Simulation summary

PBEsol run on (100) niobium tetratelluride surface (space group P4/mcc), 13.0 Å film finished: surface formation energy = 0.18 J m⁻²
LDA run on Au2SbF8 (space group C2/m), sheet, 2 layers finished: DOS within ~0.2 eV of EF = 0.066 states/eV per atom
PBEsol run on CaAuAl2 intermetallic (space group Cmcm), Pb-on-Al substitution, 1 in 16 finished: energy of substitution = 0.59 eV
r²SCAN run on Mg10Zn3Ga3 intermetallic (space group P-62m), Sn-on-Mg substitution (next to 3 Ga, 2 Mg and 3 Zn), 1 in 20 (remark: doubtful) finished: DOS within ~0.4 eV of EF = 0.314 states/eV per atom
r2SCAN+rVV10+SOC run on Co2Ni2GeSi3 (space group Pm), neutral missing Si atom (next to 4 Co, 2 Ge and 2 Ni), 32-atom cell finished: DOS within ~0.4 eV of EF = 0.407 states/eV per atom
PET-OMat-S (machine-learned potential) run on RhPt (space group I41/amd), (110) surface, 6.8 Å film finished: surface formation energy = 2.15 J m⁻²
PET-OMat-S+D3(BJ) (machine-learned potential) run on W2S3Se (space group Imm2), neutral Se-on-W antisite (next to 4 S and 2 Se), 24-atom cell, from the pure elements finished: defect formation energy = 5.35 eV
SCAN+rVV10 run on MgCu2-type YbNi2, neutral missing Yb atom, 24-atom cell, Ni-rich finished: defect formation energy = 1.01 eV